Crystal	System	Method	Remark	Result
atomically adsorbed chlorine on C-covered Al3Ta(110) (Al-terminated, initial C coverage 8.6 per nm²)	in-plane cell area 1.4 nm²	rev-vdW-DF2	the surface itself rearranges; the layer rearranges into a lower form than its reference; the layer has a lower arrangement that the search missed; may include a further rebuilding of the surface	Δφ on adsorption -0.08 eV; upper end of the adsorbate's harmonic vibrational spectrum 260 cm-1
SiH3SiHSiH3(ads) on Ti5Si3(0001) with Si/Ti termination	-	rev-vdW-DF2	the program warned about an electronic state	ΔWF on adsorption, 1.44 nm² per adsorbate -0.21 eV; upper end of the adsorbate's harmonic vibrational spectrum 2164 cm-1